Compound & Case & Method & Remark & Contrib. of named motion to band [%] \\
\hline
amorphous SiO2 surface model (OH coverage = 4.1 nm⁻²) & band of the bend of OH bonded to Si (mixed with the torsion of OH bonded to Si; the 3rd highest in wavenumber of 3 such; one mode per cell) at the reacting site after the step O-H* + SiMe2(NMe2)2 → O-SiMe(NMe2)2* + CH4, 1.5 nm² surface cell & r2SCAN+rVV10 & one small patch, and a learned potential made the glass; the product may have lower forms & 39 \\
otherwise H-terminated Si(110) & band of the bend of SiH bonded to Si (mixed with the bend of SiH bonded to three Si; one mode per cell) at the reacting site after the step SiH2Cl* → SiH* + HCl(g) (at two bonded surface atoms (Si-SiH2Cl and Si-H)), 1.3 nm² surface cell & r2SCAN+rVV10 & the product may have lower forms & 44 \\
bare β-Si3N4(0001) & band of the wag of CH2 bonded to C and N (2 modes per cell) at the reacting site after the step Hf(NEtMe)4 → Hf(NEtMe)3* + NEtMe*, 1.5 nm² cell & r2SCAN+rVV10 & the product may have lower forms & 58 \\
HfO2(-111) (monoclinic, hydroxylated, terminal OH 2.3/nm², bridging OH 2.3/nm²) & band of the bend of OH bonded to two Hf (mixed with the W-O stretch of O bonded to W; the highest in wavenumber of 4 such; one mode per cell) at the reacting site after the step O-H* + WF6 → O-WF5* + HF, 1.3 nm² surface cell & r2SCAN+rVV10 & the product may have lower forms & 78 \\